At the DFT (r2SCAN) level, RuSi (space group #221) (under a constant hydrostatic tension of 2 GPa, in shear on (110) along [001], other stresses relaxed, stress and strain counted from the hydrostatic state) shows a stiffness of the softest long-wavelength acoustic wave (at 7% shear strain) of 77.5 GPa and a stiffness of the softest long-wavelength acoustic wave (at 10.5% shear strain) of 70.5 GPa.

At the DFT (r2SCAN) level, KTaO3 (space group Pm-3m) (cubic perovskite structure, in shear on (001) along [110], other stresses relaxed) (remark: past the first instability in r2SCAN) shows a stiffness of the softest long-wavelength acoustic wave (at 7% shear strain) of 104.7 GPa, a stiffness of the softest long-wavelength acoustic wave (at 14% shear strain) of 101.9 GPa, a stiffness of the softest long-wavelength acoustic wave (at 24.5% shear strain) of 95.7 GPa and a stiffness of the softest long-wavelength acoustic wave (at 38.5% shear strain) of 19.7 GPa.

According to DFT (r2SCAN), CdTe (space group #216) (in uniaxial strain normal to (100), lateral lattice held) has a stiffness of the softest long-wavelength acoustic wave (at 24% tensile strain) of 4.1 GPa.

According to DFT (r2SCAN), Ru (space group #225) (in tension along [110], other stresses relaxed) (remark: past the first instability in r2SCAN) has a stiffness of the softest long-wavelength acoustic wave (at 5% tensile strain) of 112.9 GPa, a stiffness of the softest long-wavelength acoustic wave (at 7.5% tensile strain) of 108.8 GPa and a stiffness of the softest long-wavelength acoustic wave (at 12.5% tensile strain) of 48.0 GPa.

According to DFT (r2SCAN), AlAs (space group #216) (under a constant hydrostatic pressure of 4 GPa, in tension along [100], other stresses relaxed, stress and strain counted from the hydrostatic state) has a stiffness of the softest long-wavelength acoustic wave (at 20% tensile strain) of 4.3 GPa and a stiffness of the softest long-wavelength acoustic wave (at 25% tensile strain) of 0.4 GPa.

According to DFT (r2SCAN), BN (space group P63mc) (wurtzite structure, in tension along [2-1-10], other stresses relaxed) has a stiffness of the softest long-wavelength acoustic wave (at 10% tensile strain) of 260.5 GPa and a stiffness of the softest long-wavelength acoustic wave (at 15% tensile strain) of 70.2 GPa.

At the DFT (r2SCAN) level, AlCo (space group #221) (under a constant hydrostatic pressure of 4 GPa, in tension along [100], other stresses relaxed, stress and strain counted from the hydrostatic state) (remark: run without spin, though a magnetic state lies lower at the highest stress) shows a stiffness of the softest long-wavelength acoustic wave (at 22.5% tensile strain) of 30.5 GPa.

According to DFT (r2SCAN), BeTe (space group #216) (in tension along [110], other stresses relaxed) has a stiffness of the softest long-wavelength acoustic wave (at 20% tensile strain) of 6.4 GPa.

At the DFT (r2SCAN) level, Cu (space group #225) (in tension along [211], other stresses relaxed) (remark: past the first instability in r2SCAN) shows a stiffness of the softest long-wavelength acoustic wave (at 10% tensile strain) of -5.7 GPa and a stiffness of the softest long-wavelength acoustic wave (at 15% tensile strain) of -17.0 GPa.

According to DFT (r2SCAN), PtAl2 (space group Fm-3m) (fluorite-type structure, in shear on (001) along [110], other stresses relaxed) (remark: past the first instability in r2SCAN) has a stiffness of the softest long-wavelength acoustic wave (at 10.5% shear strain) of 4.7 GPa, a stiffness of the softest long-wavelength acoustic wave (at 14% shear strain) of -0.2 GPa, a stiffness of the softest long-wavelength acoustic wave (at 17.5% shear strain) of -16.8 GPa, a stiffness of the softest long-wavelength acoustic wave (at 28% shear strain) of -16.7 GPa and a stiffness of the softest long-wavelength acoustic wave (at 42% shear strain) of -18.6 GPa.